First-principles data

r2SCAN on HSE06 geometries predicts that Ga on Si's site next to interstitial H in 4H-SiC (P63mc) (4H polytype, charge -1, spin 1/2, on the quasi-cubic site of Si, about Cs symmetry, nucleus: Si with 4 C at 1.85 to 1.90 Å, 3.9 Å from the atom with the most spin, mean of 2 alike) (remark: this charge is never the stable one; the isotropic part lacks core polarization) has a ²⁹Si isotropic hf coupling (A_xx + A_yy + A_zz)/3 of -35.9 MHz and an anisotropic HF interaction constant b for ²⁹Si (defined by A∥ = a + 2b) of -4.16 MHz. HSE06 predicts that an Au_Si-Cr_i pair in c-silicon (charge 0, spin 3/2, about C3v symmetry, nucleus: Si with 4 Si at 2.36 to 2.42 Å and 1 Cr at 2.75 Å, 2.75 Å from the atom with the most spin, mean of 3 alike) (remark: may be spin-contaminated; sensitive to the k-mesh; the isotropic part lacks core polarization) has a ²⁹Si isotropic hf coupling (A_xx + A_yy + A_zz)/3 of 3.20 MHz and an anisotropic HF interaction constant b for ²⁹Si (defined by A∥ = a + 2b) of -1.89 MHz.